{"compound": "AuAl7", "space_group": "Fm-3m", "method": "LDA", "remark": "doubtful", "density of states within about 0.4 eV of the Fermi level [states/eV per atom]": 0.374}
{"compound": "Ni3Zn4", "space_group": "P63/m", "system": "neutral Ni-site vacancy (V(Ni)), 28 atoms per supercell", "method": "BEEF-vdW", "density of states within about 0.4 eV of the Fermi level [states/eV per atom]": 0.535}
{"compound": "TiPdIn", "space_group": "P63/mmc", "method": "r²SCAN", "density of states within about 0.4 eV of the Fermi level [states/eV per atom]": 0.709}
{"compound": "Ti8AgPdZn2", "space_group": "I4/mmm", "method": "AM05", "density of states within about 0.4 eV of the Fermi level [states/eV per atom]": 0.739}
{"compound": "Ru2Al3", "space_group": "I4/mmm", "system": "Li substituting for Ru, 5.56% Li", "method": "LDA", "density of states within about 0.4 eV of the Fermi level [states/eV per atom]": 0.320}
{"compound": "Zr4C3P", "space_group": "R-3m", "system": "neutral Zr-site vacancy (V(Zr)) (3-fold site), 32 atoms per supercell", "method": "r²SCAN+SOC", "density of states within about 0.4 eV of the Fermi level [states/eV per atom]": 0.244}
{"compound": "Mg3Rh3In", "space_group": "R-3m", "system": "Cu replacing Rh (Cu(Rh)), on 1 of 12 sublattice sites", "method": "HSE06", "density of states within about 0.4 eV of the Fermi level [states/eV per atom]": 0.201}
{"compound": "BaPd5Au7", "space_group": "C2", "system": "neutral Au-site vacancy (V(Au)) (next to 7 Au, 1 Ba and 6 Pd), 26 atoms per supercell", "method": "r²SCAN", "density of states within about 0.4 eV of the Fermi level [states/eV per atom]": 0.488}
{"compound": "Ag5Al", "space_group": "P4/mmm", "system": "neutral Ag-site vacancy (V(Ag)) (site 3 of 3), 24 atoms per supercell", "method": "optB86b-vdW", "density of states within about 0.4 eV of the Fermi level [states/eV per atom]": 0.301}
{"compound": "ordered TiTa0.5Nb0.5C2", "space_group": "I4/mmm", "method": "r²SCAN+SOC", "density of states within about 0.4 eV of the Fermi level [states/eV per atom]": 0.284}
{"compound": "AlB2-type TaB2", "space_group": "P6/mmm", "system": "Cd substituting for Ta, 1 in 24", "method": "r²SCAN", "density of states within about 0.4 eV of the Fermi level [states/eV per atom]": 0.296}
{"compound": "ordered Hf0.25Zr0.75Sb0.5P0.5", "space_group": "P3m1", "system": "neutral Zr-site vacancy (V(Zr)) (site 1 of 3), 32 atoms per supercell", "method": "HSE06", "density of states within about 0.4 eV of the Fermi level [states/eV per atom]": 0.366}